Cu2HgSiS4 in I-42m; PET-OMAD-S (machine-learned potential); Hill shear modulus 27.64 GPa; Young's modulus (Voigt–Reuss–Hill average) 74.45 GPa; c11 105.2 GPa; c12 73.24 GPa; c13 68.73 GPa; c33 98.51 GPa
Ti4GaAlN2 in P-6m2; WC; density of electronic states g(E) within roughly 0.2 eV on either side of the Fermi level 0.437 states/eV per atom
ZnSbAs in P3m1; HSE06; incompressibility 57 GPa
KGaPo₂ in I4/mcm; HSE06; formation energy -0.65 eV per atom
Sr₂AuZn in R3m; HSEsol; calculated energy gap 0.00 eV
Mg₃Rh₃Ge in R3̄m; mBEEF; V/N 15.8 Å³/atom
BaGaPO in P3m1; mBEEF; CBM effective mass 0.16 mₑ
Nb₂C in P3̄m1; HSE06; density of electronic states g(E) within roughly 0.2 eV on either side of the Fermi level 0.217 states/eV per atom
Zn₂SnSiAs₄ in I4̄2m, -1.6% biaxial strain in the (001) plane; HSE06; V/N 23.0 Å³/atom
TaRuIrCu in Pmmm; LAK; V/N 14.7 Å³/atom
VPd7 in I4/mmm, +1% uniaxial strain along [110]; MEAM (force field) (remark: without LO-TO splitting); top zone-centre optical mode 252 cm^-1
Fe6AlGe in P4/mmm; BEEF-vdW; V/N 12.2 Å³/atom